[PBEsol] orthorhombic MoMn₂B₄(1 0 0) surface (Immm, No. 71), slab thickness = 7.5 Å: work function = 5.05 eV
[PET-OMat-S (machine-learned potential)] cubic WCr(1 1 0) surface (Pm-3m, No. 221), slab thickness = 10.6 Å: E_surf = 3.22 J m⁻²
[HSE06] Mg8Au3Bi2 (Cmmm): average DOS within approximately ±0.4 eV of the Fermi level = 0.228 states/eV per atom
[LDA] paratellurite (TeO₂), (1 0 1) surface, slab thickness = 12.2 Å: CBM depth below vacuum = 3.83 eV
[r²SCAN+D3(BJ)] tetragonal MnFeS₂ (P-4m2, No. 115) (remark: doubtful: it includes the strain energy of another functional's geometry): E_form = -0.47 eV per atom
[BEEF-vdW] tetragonal Mn₂Pt₁₀AsP (I4/mmm, No. 139): magnetic moment per atom = 0.65 μ_B/atom
[LDA+U] trigonal Ba₃ZrFe₂O₉ (P-3m1, No. 164) (remark: doubtful: the moment doesn't fit the electron count, so bands are partly filled on this k-mesh): maximum site-projected spin moment = 3.881 μ_B
[optB88-vdW] ScRuPtSn (I-4m2), (100) surface, 10.7 Å film: work function = 4.20 eV